Computed values

[r2SCAN meta-GGA] W₂RuIr₄Cu(112̄0) slab [#156], 4.1 Å slab: average distance from each atom to its closest neighbor = 2.503 Å, vertical distance between the film's topmost and bottommost nuclei = 2.696 Å, minimum atomic pair distance r_min = 2.355 Å
[r2SCAN meta-GGA] Ga₇AlN₆P₂ [#156]: cell parameter a = 3.325 Å, cell parameter along the c axis = 22.08 Å
[HISS+SOC] TlCdSb, (010)-oriented slab, film thickness ~10 Å (remark: doubtful: this k-mesh is coarse for a metal): electron affinity χ = 3.89 eV
[r2SCAN+SOC] Ti₄PtZn [#123]: DOS within ~0.2 eV of EF = 0.634 states/eV per atom
[r2SCAN meta-GGA] Au₃Ag₇Sn [#156], neutral antisite Au on the Ag sublattice (next to 7 Ag, 2 Au and 2 Sn), 33-atom simulation cell: DOS within ~0.4 eV of EF = 0.280 states/eV per atom
[HSE06 hybrid DFT] ZrNi5B2 [Immm], (100) surface, 5.1 Å film: DOS within ~0.2 eV of EF = 0.370 states/eV per atom
[DFT (PBEsol)] La₂IrPd [#123]: B0 = 92 GPa
[HISS] Pb₃SnSe₄(100) slab [#139], 9.1 Å slab: calculated band-gap energy = 0.97 eV